DFT results

crystal; system; functional; remark; result
2H-WSe2 (P63/mmc) with F on 6.25% of the Se sites (2.0×10²¹ cm⁻³); bulk layered crystal, periodic array of neutral dopants, at the undoped r2SCAN+rVV10 lattice, site symmetry m; r2SCAN+rVV10; "not checked against measurements; another form is close in energy, and other methods may prefer it"; "average distance from F to its nearest neighbors 2.378 angstrom; minimum nearest-neighbour distance of F 2.169 angstrom; maximum F–ligand bond length 2.797 angstrom; F off-center displacement 0.48 angstrom; magnetic moment per dopant atom 1 μB; mean nearest-neighbour distance at the substitution site in the pristine host 2.533 angstrom"
Zn2SnO4 (P4122) with F on 1.56% of the O sites (7.7×10²⁰ cm⁻³); periodic array of neutral dopants, site beside 3 Zn and 1 Sn, at the undoped r2SCAN lattice, site symmetry 1; DFT-r2SCAN; "not checked against measurements; another form is close in energy, and other methods may prefer it"; "average distance from F to its nearest neighbors 2.228 angstrom; minimum nearest-neighbour distance of F 2.135 angstrom; maximum F–ligand bond length 2.370 angstrom; F off-center displacement 0.13 angstrom; mean nearest-neighbour distance at the substitution site in the pristine host 2.042 angstrom; ⟨Δa/a⟩ expected on full cell relaxation 0.194 %"